| Crystal | Symmetry | Case | Theory | Result |
|---|---|---|---|---|
| Cu2La3Ge4 | #12 | under uniaxial strain of +2.4% in the [100] direction | r2SCAN meta-GGA | maximum distance from La to its first-shell neighbors 3.450 Å; avg. transverse strain ε_T -0.481 % |
| Al3Pd2RhY2La | #38 | under uniaxial strain of +1.5% in the [001] direction | r2SCAN meta-GGA | maximum distance from La to its first-shell neighbors 3.386 Å |